DFT results

- dried non-crystalline SiO₂ with strained, surface-exposed Si and free OH at an areal density of 1.4 nm⁻², N atom (in C4H12NSi; bonded to 2 C and Si; accepting an H bond from O) of reacted SiH2(NEt2)2 (split into C4H12NSi (on O) and C4H10N (on Si)), coverage 0.69 × 10¹⁴ cm⁻²: r2SCAN ΔSCF on r2SCAN+rVV10 geometries (remark: its lab check passed, but had no case like this; one small patch, and a learned potential made the glass; the surface is metastable, as it has a lower form; other products may be lower) N 1s binding energy (referenced to the vacuum level of the adsorbate-free surface, calibrated to one measured line) 404.20 eV
- β-Si₃N₄ (0001) with surface densities of 6.0 nm⁻² for NH₂ and 6.0 nm⁻² for NH, surface N atom (bonded to 2 H and 2 Si; donating 2 H bonds to N; 1.4 Å below the adsorbate-free surface's top heavy atom) beside the adsorbed product of the step N-H* + WCl5 → N-WCl4* + HCl, coverage 0.67 × 10¹⁴ cm⁻²: r2SCAN ΔSCF on r2SCAN+rVV10 geometries (remark: its lab check passed, but had no case like this; the product may have lower forms) N 1s binding energy (referenced to the vacuum level of the adsorbate-free surface, calibrated to one measured line) 403.07 eV, nitrogen 1s core-electron binding energy shift (ΔCEBE) from the same level in the substrate 2.65 eV, ΔBE_initial(N 1s) vs. substrate peak 2.15 eV, final-state contribution to the N 1s core-level shift relative to the substrate peak 0.50 eV